Calculated properties

PBEsol gives trigonal Rb2CuBiCl6 (rubidium copper bismuth chloride) (space group #164) (remark: doubtful) a mh* (harmonic average over directions) of 4.259 mₑ.
PBEsol gives hexagonal InNbC2 (indium niobium carbide) (space group #186) a mh* (harmonic average over directions) of 0.708 mₑ.
r2SCAN predicts that orthorhombic disodium sulfate (Na2SO4) (space group #63) has a mh* (harmonic average over directions) of 3.345 mₑ.
PBEsol predicts that rhombohedral ordered Cd0.5Zn0.5S (space group #160) (-2.4% axial strain along [0001] at fixed cross-section) has a mh* (harmonic average over directions) of 0.330 mₑ, a strain energy of 5.451 meV per atom and an applied uniaxial stress (σ > 0 for tension) of -3.040 GPa.
PBEsol gives monoclinic TaNbO5 (tantalum niobium oxide) (space group #11) (-3% equibiaxial strain in (001)) (remark: doubtful) a mh* (harmonic average over directions) of 2.055 mₑ.
LDA gives tetragonal BaPbZr2O6 (barium lead zirconium oxide) (space group #123) (uniaxially strained by -3% along [110]) (remark: doubtful) a mh* (harmonic average over directions) of 1.450 mₑ and a strain energy of 9.409 meV per atom.
PBEsol predicts that orthorhombic Ge3Si11 (space group #44) (P = 1.5 GPa) has a mh* (harmonic average over directions) of 0.199 mₑ.
PBEsol gives monoclinic ordered Ge1.5Si1.5N4 (space group #6) (+0.75% equibiaxial strain in (001)) a mh* (harmonic average over directions) of 1.201 mₑ and an average in-plane stress (tensile positive) of 2.986 GPa.
AM05 gives rhombohedral Y2Ga3N5 (yttrium gallium nitride) (space group #166) a mh* (harmonic average over directions) of 0.655 mₑ.
WC gives CdSnPbCl6 (space group P312) (remark: doubtful) a mh* (harmonic average over directions) of 0.840 mₑ.
LDA predicts that monoclinic ordered Zr0.5Ti0.5O2 (space group #11) (P = 9 GPa) (remark: doubtful) has a mh* (harmonic average over directions) of 1.164 mₑ.
AM05 gives trigonal La2YAl3O9 (lanthanum yttrium aluminum oxide) (space group #164) a mh* (harmonic average over directions) of 0.838 mₑ.
PBEsol predicts that Ruddlesden-Popper Sr2ZrO4 (uniaxially strained by -0.8% along [001]) has a mh* (harmonic average over directions) of 1.490 mₑ, a strain energy of 0.675 meV per atom and an applied uniaxial stress (σ > 0 for tension) of -1.680 GPa.
LAK predicts that a free-standing 2D crystal of lead monoselenide (PbSe) (under an in-plane biaxial strain of +1%) has a mh* (harmonic average over directions) of 0.154 mₑ.
PBE gives LuPb2TaO6 (space group R3) a mh* (harmonic average over directions) of 1.119 mₑ.
r2SCAN+D3(BJ) gives monoclinic ordered W0.5Mo0.5S0.75Te1.25 (space group #6) (uniaxially strained by -0.75% along [100]) a mh* (harmonic average over directions) of 1.941 mₑ, a strain energy of 0.657 meV per atom and an applied uniaxial stress (σ > 0 for tension) of -1.149 GPa.
PBEsol gives monoclinic YInN2 (yttrium indium nitride) (space group #11) a mh* (harmonic average over directions) of 0.801 mₑ and a configurational energy (Cmmm ordering taken as zero) of 2.529 meV per atom.
MS2 gives BeGeAs2 (space group I-42d) a mh* (harmonic average over directions) of 0.209 mₑ.
revPBE predicts that tetragonal titanium orthosilicate (TiSiO4) (space group #82) (remark: doubtful) has a mh* (harmonic average over directions) of 1.709 mₑ.
LDA gives rhombohedral ordered LiTa0.5Nb0.5O3 (space group #146) (-0.8% equibiaxial strain in (0001)) a mh* (harmonic average over directions) of 2.342 mₑ, a strain energy of 1.219 meV per atom and an average in-plane stress (tensile positive) of -1.956 GPa.
PBEsol+D3(BJ) predicts that SiPCl (space group P1) (+0.8% uniaxial strain along [001]) has a mh* (harmonic average over directions) of 0.369 mₑ.
PBE predicts that monoclinic ordered In0.75Ga0.25P (space group #8) (+1.5% equibiaxial strain in (001)) has a mh* (harmonic average over directions) of 0.123 mₑ, a strain energy of 3.780 meV per atom and an average in-plane stress (tensile positive) of 1.623 GPa.
r2SCAN predicts that rhombohedral Zn2HfSnO6 (zinc hafnium tin oxide) (space group #146) (remark: doubtful) has a mh* (harmonic average over directions) of 3.572 mₑ.
r2SCAN predicts that Ga2Al2AsSb3 (space group R3m) (-2.25% uniaxial strain along [0001], other dimensions held) has a mh* (harmonic average over directions) of 0.146 mₑ.